Computed values

Within DFT-LDA, Hf2VSe4Te2 [C2/m] is found to have a magnetic moment of 0.16 μB/atom.
TaPtS₄ [#10] (2 GPa) was studied in HSE03, where its density of states within about 0.2 eV of the Fermi level equals 0.465 states/eV per atom.
Within HSE, C4H7BrINTe2 [Cc] (at 9 GPa) is found to have a lattice constant a of 15.80 Å, a lattice constant b of 5.716 Å, a lattice constant c of 11.44 Å, a density of 4.574 g/cm³, a mean distance to the nearest neighbour of 1.433 Å and a shortest distance from I to its first shell of neighbours of 2.665 Å.
Al3P2As [P3m1] was studied in GGA-PBEsol, where its transverse speed of sound in a polycrystal equals 3.919 km/s and its elastic Debye temperature equals 469.0 K.
Within GGA-PBEsol, TaW₇ [#71] is found to have a bulk modulus of 309 GPa.
titanium dioxide [#36] was studied in HSE, where its calculated smallest direct gap equals 4.991 eV. When TiO2 (anatase, I41/amd) is measured, the smallest direct gap is 3.5 eV.
SnGe₅ [#8] (1 GPa) was studied in DFT-LDA, where its volume equals 23.2 Å³/atom.
Within r²SCAN, α-Ta2C [P-3m1] is found to have a bulk modulus of 272 GPa.